DFT results

Crystal, Space group, System, Method, net magnetic moment μ [Bohr magnetons per atom]
FeNi₂HgN (iron nickel mercury nitride), P4/mmm, same cell size and shape as FeNi₂ZnN, PBEsol+SOC, 0.38
Sr₅EuMg₂Ag₄ intermetallic, I4/mmm, -, rMS-RPBEl, 0.63